First-principles data

| Formula | Symmetry | Case | Functional | Net spin moment of the cell [μB] | Largest spin moment on one atom [μB] |
|---|---|---|---|---|---|
| MgScTaO₅ | Amm2 | substitutional fluorine on the oxygen site (site 2 of 6), 1 in 30 | r2SCAN+rVV10 | 1 | 0.271 |